Simulation summary

ZrNb₃(015) surface (Immm) by DFT-r2SCAN → work function 3.74 eV
LaFeGe3 (I4mm) by Meep, on r2SCAN → ER of the wire-grid polarizer (WGP) at 365 nm 34.7 dB, wire grid polarizer transmission (365 nm) 65 %